The silicon-vacancy pair (SiHf–VO) in ordered Hf0.5Zr0.5O2 (No. 7) (polar orthorhombic phase, Hf and Zr in alternate (001) planes, charge +1, spin 1/2, on the O site with 2 Hf and 2 Zr at a mean 2.19 Å, about C1 symmetry, nucleus: Zr with 6 O at 2.04 to 2.26 Å, 3.49 Å from the atom with the most spin) was studied in r²SCAN on HSE06 geometries (remark: hardly checked against measurements for such a metal; this charge is never the stable one; the orbital term is left out, and may be large; the isotropic part lacks core polarization; in a test radical the isotropic part was over 25% off the all-electron value), where its axial ⁹¹Zr hyperfine coupling b (A∥ = a + 2b) equals -12.8 MHz.
V_Se–C_Se vacancy–substitution complex, coplanar, in isolated monolayer 2H-MoSe2 was studied in DFT-HSE06 (remark: the defect holds the carrier little better than the perfect sheet does; such values missed their lab check), where its transition level above valence band (-1/-2) equals 2.09 eV, its transition level below conduction band (-1/-2) equals -0.12 eV and its transition level relative to the vacuum level (-1/-2) equals -3.63 eV.
electron-impact ionization of V(tBu)Cl3 in the gas phase with cleavage to tBu⁺ + neutral VCl3, leaving 2 free electrons was studied in r²SCAN-D4//ωB97X-D3(BJ) (remark: not checked against measurements), where its thermochemical threshold energy at 0 K equals 8.51 eV.
An O atom (bonded to 1 In and 2 Ga; 3.83 Å from the defect) at an O vacancy holding two H (charge +2; as one H on metal and a hydroxyl; the missing O was bonded to 2 Ga and 1 Zn; nearest metals Ga at 1.6 Å, Zn at 2.7 Å, Ga at 2.8 Å, Ga at 2.8 Å and Ga at 3.1 Å) in amorphous multicomponent oxide with In, Ga and Zn cations in a mole ratio of 1:2:1 was studied in DFT-r2SCAN (remark: such values missed their lab check; a learned potential made the glass; the sign means little, as η is near 1), where its quadrupole coupling C_Q of ¹⁷O equals 4.35 MHz and its field-gradient asymmetry η equals 1.
The tin-cobalt pair (Sn_{Si}–Co_{i}) in Si (charge +1, spin 1, about C2v symmetry, nucleus: Sn with 4 Si at 2.52 to 2.57 Å and 1 Co at 2.85 Å, part of the defect, 2.85 Å from the atom with the most spin) was studied in r²SCAN on HSE06 geometries, where its net spin on the atom (in its Voronoi cell) equals -0.013 electrons.
Within HSE06 ΔSCF on r²SCAN geometries, Mg on Al's site next to Zr on Al's site in α-Al2O3 (R-3c) (charge 0, atom: Zr with 6 O at 1.95 to 2.18 Å, part of the defect) (remark: such values missed their lab check, which had only other elements) is found to have a core-level Zr 3d binding-energy shift (relative to Zr on Al's site at charge +1) of -0.53 eV.
Within r²SCAN molecular dynamics, the recoil ejection of GaF from the surface of rearranged form of fluorinated β-Ga2O3(010), with terminal F and bridging F (14.49 eV recoil along the outward surface normal applied to GaF as a unit, bridging ligands included, 2 Ga-O, 3 Ga-F and 1 F-Ga surface bonds, Ga 1.57 Å beneath the topmost atom, 1.37 nm² supercell, T = 0 K, single MD trajectory, fragment taken as the kicked atoms with any ligands carried along, less any that detached) is found to have a rise of the departing fragment (at 9.47 fs) of 0.52 Å, a rise of the departing fragment (at 20.1 fs) of 1.04 Å, a rise of the departing fragment (at 32.06 fs) of 1.55 Å, a rise of the departing fragment (at 44.54 fs) of 2.02 Å, a rise of the departing fragment (at 62.05 fs) of 2.54 Å and a rise of the departing fragment (at 83.26 fs) of 3.01 Å.
The band of the O-H stretch of hydrogen-bonded OH bonded to Si (one mode per cell) at the reacting site before the step O-H* + O-HfBr3* → (O)2HfBr2* + HBr (earlier: HfBr4 binds at O-H and loses Br as HBr) on OH-terminated amorphous SiO2 (4.1 OH nm⁻²) (1.5 nm² supercell) was studied in rev-vdW-DF2 (remark: such values missed their lab check in r2SCAN+rVV10; one small patch, and a learned potential made the glass), where its harmonic wavenumber equals 3363 cm-1.
H⁺ release from aqueous [Au(C6H5N3)(H2O)]⁺ to form dissolved [Au(C6H4N3)(H2O)] (ligand, in any protonation state: benzotriazole) was studied in ωB97M-V/SMD//B3LYP-D4 with no outer waters and a literature proton hydration energy (remark: this method missed its lab check; the method's mean absolute error on like measurements is 4.1 log units), where its pKa at 25 °C equals 1.9 and its standard Gibbs energy of reaction at 25 °C equals 11.1 kJ/mol.
Within rev-vdW-DF2 on r²SCAN+rVV10 geometries, the reaction Si-H + H2 → Si-H + H2 of one molecule with one Si-H bond in hydrogenated amorphous silicon carbonitride (SiCN:H) with 21% H (modelled as Si46N32C26H28) (at one 1.46 Å bond picked as typical, with the attacked Si bonded to 1 H and 3 N, and the leaving H to 1 Si) (remark: the same calculation in r2SCAN+rVV10 missed its lab check on reaction energies; the glass is a bond-switching model; this glass's gap and easiest reactions may be those of defects; an exchange, so it measures only a rearrangement of the glass) is found to have a reaction energy (from the free gas and the empty glass, with the by-product removed to the gas, negative if favourable) of 0.00 eV.
Randomly distributed Ge_Al substitutional defects in Al3Sc (No. 221) (concentration 16% on the aluminum sublattice, 12.0 per 100 sites overall) was studied in r²SCAN on PBEsol geometries, where its rough share of the projected density of states at the Fermi level (on Sc) equals 57 %, its rough share of the projected density of states at the Fermi level (on Al) equals 29 % and its rough share of the projected density of states at the Fermi level (on Ge) equals 14 %.
Within B3LYP-D4/C-PCM, the fourth intermediate in the aqueous cleavage of the Ge-O bond of Ge(OGeH3)2(OH)-OGeH3 (a cluster model of GeO2) by acid hydrolysis with H3O⁺ (3 further explicit waters, etchant at 1 mol/L, associative path; at this point: adduct) is found to have a Ge-O distance (bond to the leaving group) of 2.205 Å.
The reaction SiH2Cl* → SiHCl* + H* (decomposition of an adsorbed fragment; the group's H moves to a surface Ge atom that is three or more bonds from its site, and its Si atom bonds to a surface Ge atom that is two bonds from its site) at the two atoms of one dimer (Ge-SiH2Cl and Ge-Cl) on otherwise bare Ge(001)-(2×1) strained −1.5% in plane (surface cell area 2.48 nm²) was studied in rev-vdW-DF2//r²SCAN+rVV10 (remark: not checked against measurements; the reference surface relaxed to a lower form; the surface rearranged as it relaxed), where its reaction energy (to the product, at the best site found) equals -0.06 eV.
Within HSE06 on r²SCAN geometries, an In atom (bonded to 5 O; 3.96 Å from the defect) at an O vacancy with one H 4.2 Å away (charge -1; as H on metal; the missing O was bonded to 2 In and 2 Zn; the metals nearest to the vacant site are In at 1.6 Å, Zn at 2.0 Å, Zn at 2.5 Å, In at 3.1 Å and Zn at 3.3 Å) in amorphous In-Zn oxide (In:Zn = 1:2) (remark: such values missed their lab check, which had only other elements; a learned potential made the glass; it may ionize in a larger cell; metals trap two of the electrons, and in HSE06 such forms are almost never as stable as charge +1) is found to have a quadrupole coupling C_Q of ¹¹⁵In of -246 MHz.
Within LAK on r²SCAN geometries, an In atom (bonded to 5 O; to 6 O without the defect; 3.88 Å from the defect) at an O vacancy holding one H (charge +1; as H on metal; the missing O was bonded to 2 In and 2 Ga; nearest metals Ga at 2.0 Å, In at 2.0 Å, In at 2.2 Å, Ga at 2.5 Å and Ga at 3.7 Å) in amorphous ternary oxide containing indium and gallium in a mole ratio of 2 to 1 (remark: such values missed their lab check, which had only other elements; a learned potential made the glass) is found to have a quadrupole coupling C_Q of ¹¹⁵In of 338 MHz.
Within DFT-r2SCAN, the silicon-tantalum pair (SiHf–TaHf) in HfO2 (No. 29) (lowest-energy configuration for each charge state) (remark: not checked against measurements) is found to have a relaxation volume (charge +1, Fermi level at the valence band top) of -2.6 Å³, a relaxation volume (charge +1, Fermi level at the conduction band bottom) of -0.8 Å³, a slope of the formation energy with tensile biaxial strain in the (001) plane (charge +1, Fermi level at the valence band top) of -50 meV/% and a slope of the formation energy with tensile strain under uniaxial stress along [100] (charge +1, Fermi level at the valence band top) of -94 meV/%.
The fluorine-vacancy pair (FC–VC) in 4H-SiC (No. 186) (both defects at cubic (k) sites of the C sublattice, net magnetic moment 1 μB at q = +2 and 0 μB at q = +1, not the lowest-energy form but a metastable one at q = +1) was studied in HISS (remark: such values missed their lab check), where its emission width at 0 K (electron capture at charge +2) equals 0.44 eV and its emission width at 0 K (hole capture at charge +1) equals 0.40 eV.
Within RPBE at r²SCAN's lattice, fluorine at the nitrogen position (FN) in GaN (charge 0, C1 symmetry, local vibrational mode: the only one, in a phonon gap) (remark: its lab check passed, but had no case like this) is found to have a harmonic wavenumber of 414 cm-1.
Within a mean-field microkinetic model on rev-vdW-DF2 (worse than guessing on published processes), Cu on Cu(111) by thermal ALD, Cu(P(CH3)3)(acac)/SiH4 (doses: 10 Pa for 2 s then 100 Pa for 10 s, with 5 s purges, acac: acetylacetonate) (remark: this model missed its lab check; the model has no sink for the precursor's carbon, so any that stays limits growth; unlimited, CVD-like growth from an endless supply of gas, with solid SiO2 favoured; not yet steady) is found to have a net Cu growth per cycle (100 °C) of 18000 atoms/nm².
W diffusion along the Σ5 (001) twist grain boundary in fcc Rh was studied in RPBE (remark: the same calculation in r2SCAN missed its lab check), where its activation energy including any defect formation (along [310]) equals 2.17 eV, its activation energy including any defect formation (along [-130]) equals 2.15 eV, its activation energy in the easiest direction minus the bulk's equals -1.76 eV and its activation energy in the easiest direction minus the bulk's, plus the segregation energy equals -1.91 eV.
the reaction hfac* → CHC(CF3)O* + CF3CO* on Ir(100) (hfac: hexafluoroacetylacetonate) was studied in rev-vdW-DF2, where its C-C distance in the transition state (breaking bond) equals 2.03 Å, its magnitude of the transition state's imaginary frequency (rigid slab) equals 191 cm-1, its net Bader charge on the adsorbate in the transition state equals -0.99 e and its zero-point correction to the forward barrier equals -0.05 eV.
The reaction Si-C + CH3OH → Si-OCH3 + H-C of one molecule with one Si-C bond in H-free amorphous silicon oxycarbide with 9 at.% C (Si42C10O64 model) (one low-product-energy Si–C bond of 1.97 Å, attacked Si with 3 O and 1 C neighbours, leaving C with 4 Si neighbours, bond angles of 100°, 110° and 111° to it at the leaving C) was studied in PBE0-D3(BJ) on r²SCAN+rVV10 geometries (remark: barely checked against measurements; the glass is a bond-switching model; other bonds change too; probably about 0.2 eV too low, to judge by coupled cluster on molecules; the highest of 3 saddles; the H passes by way of another atom; a higher saddle may lie on the way), where its transition-state energy (relative to the free gas and the empty glass) equals 1.02 eV and its activation barrier (from the molecule's lowest state beside the bond) equals 1.59 eV.
the reaction Ni(CH2CHCH2)(Cp)* → Ni(CH2CHCH2)* + (Cp)* on Ni-terminated δ-Ni2Si(100) (axes b < a < c) precovered with 1.9 CH2CHCH2 per nm² (1.05 nm² surface supercell) was studied in optB88-vdW//rev-vdW-DF2 (remark: the same calculation in rev-vdW-DF2 missed its lab check on clean surfaces' barriers; the layer rearranges into a higher form than its reference, and a lower one may exist), where its energy of the transition state relative to the gas-phase reactant equals -1.78 eV.
SiHCl3(ads) → SiCl3(ads) + H(ads) on NbSi2(10-12) (Si termination, Cl precoverage 9.1 nm⁻²) (1.53 nm² surface supercell) was studied in r²SCAN+rVV10//rev-vdW-DF2 (remark: the same calculation in rev-vdW-DF2 missed its lab check on clean surfaces' barriers; the layer has a lower arrangement that the search missed; the surface itself rearranges; counts from the reactant's rearranged layer; the top may be too high, as its layer is in a higher form than the reactant's; the search may have missed a lower arrangement of the layer; may include a further rebuilding of the surface), where its energy of the transition state relative to the gas-phase reactant equals 1.51 eV.
One H2O molecule in As2Se3 in non-crystalline form was studied in r²SCAN+rVV10 (remark: not checked against measurements; a learned potential made the glass; in some cells one of the path's saddles is unconfirmed, so the barrier may be too low, or a lower path may be missing), where its barrier to permeation (highest point of the easiest path through the glass, relative to the free gas, median over 5 cells) equals 0.25 eV, its barrier to permeation with zero-point energy (highest point of the easiest path through the glass, relative to the free gas, median over 5 cells) equals 0.32 eV, its barrier to diffusion (highest point of the easiest path through the glass, relative to the lowest site, median over 5 cells) equals 0.84 eV and its barrier to diffusion with zero-point energy (highest point of the easiest path through the glass, relative to the lowest site, median over 5 cells) equals 0.83 eV.
a single Pd adatom at a B step (with a triangular microfacet) of Al(111) was studied in transition-state theory on PBEsol with r²SCAN+rVV10's prefactor (remark: the same calculation in r2SCAN+rVV10 missed its lab check on barriers; the adatom is metastable, as it's lower once it enters or rearranges the surface; only a scale, as the barrier is under 3 kT), where its rate per path of hopping on the terrace (100 °C) equals 1.6e+11 s⁻¹, its rate per path of hopping on the terrace (250 °C) equals 3.2e+11 s⁻¹ and its rate per path of hopping on the terrace (400 °C) equals 4.7e+11 s⁻¹.
Within DFT-HSE06, a Si dangling bond (backed by two Si and one Ge, a model of the Pb1 centre) near the interface of SiO2/Si0.5Ge0.5(001) interface with the Si0.5Ge0.5 strained to Si (1.0 Å into the Si0.5Ge0.5 from interface 1, total charge 0, reaction: Si• + HCl → Si-Cl + H) (remark: one path at one site in one model; not checked against measurements) is found to have an energy of the initial state relative to the neutral dangling bond alone and HCl in the gas of 0.24 eV, an energy of the final state relative to the neutral dangling bond alone and HCl in the gas of 1.52 eV and a reaction energy from separated reactants to separated products of 1.50 eV.
Within r²SCAN-D4//ωB97X-D3(BJ), the reactant complex of the gas-phase ligand exchange Ir(EtCp)(cod) + AlH3 → IrH(cod) + AlH2(EtCp) (singlet; cod: 1,5-cyclooctadiene) (remark: not checked against measurements) is found to have an enthalpy at 298 K relative to the separated reactants of -62.6 kJ/mol.
Tb:HfO2 in the antipolar Pbca phase, 12.5 cation% Tb, with compensating V_O on 3.12% of O sites (relaxed lattice parameters and positions (zero stress), one Hf28Tb4O62 SQS, no configurational averaging) was studied in DFT (LDA) (remark: not checked against measurements), where its energy relative to the polar Pca21 phase equals -2.5 meV per formula unit.
gaseous Ru(PF3)5 (10 Pa in 100 Pa N2) was studied in unimolecular rate theory on r²SCAN-D4//PBE0-D3(BJ) (remark: the same calculation in ωB97M-V missed its lab check on main-group rates), where its log10 of an upper bound on the total one-step unimolecular decomposition rate in s⁻¹ (200 °C) equals -0.4.
Within rev-vdW-DF2, an ordered monolayer of the phosphonic acid C2H7O3P (R-PO(OH)2 → RPO3H* + ½ H2, R = ethyl) on pristine Ta(110) (Γ = 4.35 molecules nm⁻², 1/cell) (remark: this kind of calculation missed its lab check) is found to have a monolayer thickness (from the uncoated surface's top atom to the molecules', not counting H) of 5.5 Å.
Within PBEsol ΔSCF on HSE06 geometries, a Si atom (bonded to 4 N at 1.69 to 1.90 Å; 4.9 Å from the defect's centre; 2.4 Å into the amorphous Si3N4 from the interface) at a Si dangling bond (backed by three N) with Al in place of the Si (charge 0; 1.8 Å into the amorphous Si3N4 from the interface) in a stack of SiO2 on Si3N4 (remark: atoms' shifts narrowly missed their lab check; one small model of the interface; the frozen core made Si's shifts 12% too large in test molecules) is found to have a core-level Si 2p binding-energy shift (relative to the same atom without the defect) of 0.00 eV, an initial-state part of the Si 2p shift (relative to the same atom without the defect) of 0.00 eV and a final-state (screening) part of the Si 2p shift (relative to the same atom without the defect) of 0.00 eV.